Simulation summary

When the etch step (*O)SiCl3 + HCl(g) + H2O(g) → *OH + H2O(g) + SiCl4(g) (HCl breaking the last Si-O back bond, with H2O as the proton's relay; once the site has reacted with 2 HCl) on amorphous SiO2 with a surface OH concentration of 4.1 × 10¹⁴ cm⁻² (attack on the 1.61 Å bond of the Si with pre-reaction bonds to O (1.61 Å) and Cl (2.01, 2.03, 2.04 Å), in a cell of 1.45 nm²) is calculated with transition-state theory on HSE06-D3(BJ)//r²SCAN+rVV10 with a ωB97M-V cluster correction (remark: r2SCAN+rVV10 missed its lab check on barriers; a proton is already shared or passed in the adsorbed state; one patch of a glass that a learned potential made; one site of one small amorphous model; the products lie above the transition state; the surface is metastable, as it has a lower form), the log10 of the rate constant in s⁻¹ for passage from the adsorbed state through the TS at 25 °C is -9.9, the log10 of the rate constant in s⁻¹ for passage from the adsorbed state through the TS at 250 °C is -0.5 and the log10 of the rate constant in s⁻¹ for passage from the adsorbed state through the TS at 600 °C is 4.6.
When the etch step (*Ge)2GeF2 → the surface without it + GeF2(g) (GeF2 leaving; once the site has reacted with 1 F2) on Si0.5Ge0.5(100)-(2×1), with one F on each dimer atom (1.22 nm² cell) is calculated with transition-state theory on HSE06-D3(BJ)//r²SCAN+rVV10 (remark: r2SCAN+rVV10 missed its lab check on barriers; one random arrangement of the alloy; the products lie above the transition state), the log10 k for crossing the barrier at 25 °C (k in s⁻¹) is -11.7, the log10 k for crossing the barrier at 250 °C (k in s⁻¹) is -0.5 and the log10 k for crossing the barrier at 600 °C (k in s⁻¹) is 5.4.